Gd2RhIrB4 in P2_1/m, (10-1) surface by r²SCAN+rVV10 → surface energy per unit area 2.14 J m-2
Zr5Al3C7 in P3m1 by PBEsol → electrical resistivity at 300 K 26.9 μΩ·cm
Al2WCN2 in R3m by r²SCAN, for the best-conducting or the mean polarisation → first plasmon energy E_p (best-conducting or mean polarisation) 1.16 eV
bismuth trifluoride (BiF3) in R-3c by r2SCAN → electron density-of-states effective mass 1.57 m₀, hole density-of-states effective mass 0.30 m₀, smallest splitting between the lowest and next conduction bands near the conduction band minimum 0.00 eV, smallest principal value of the conduction-band effective mass tensor 0.59 m₀, largest principal value of the conduction-band effective mass tensor 0.66 m₀, energy separation between the CBM and the opposite-spin conduction band edge 0.00 eV
In4Se5 in I4/m, (211) surface by r2SCAN → surface energy per unit area 0.28 J m-2
La2Sc2TeSe5 in Amm2 by r2SCAN → ε_inf 9.25
Li2PtAl3O6 in R-3m by r2SCAN → density ρ 6.08 g/cc, energy relative to competing phases 10 meV atom⁻¹, cohesive energy per atom 5.77 eV atom⁻¹, DOS(E_F) 0.04 per eV per atom
MgGaSbSe in Pmm2 by r²SCAN+rVV10 → density ρ 4.45 g/cc, energy relative to competing phases 83 meV atom⁻¹, cohesive energy per atom 3.34 eV atom⁻¹